Computed values

Crystal; Case; Theory; r_min(Pt–As), charge state q = +1 [Å]; Platinum displacement from the lattice site in the +1 charge state [Å]; r_min(Pt–As), charge state q = 0 [Å]; Platinum displacement from the lattice site in the 0 charge state [Å]; r_min(Pt–As), charge state q = -1 [Å]; Platinum displacement from the lattice site in the -1 charge state [Å]
CuAu-I GaAlAs₂; Pt substituting for Al (Pt_{Al}), ordered alloy; DD-RSH-CAM; 2.40; 0.20; 2.41; 0.17; 2.43; 0.16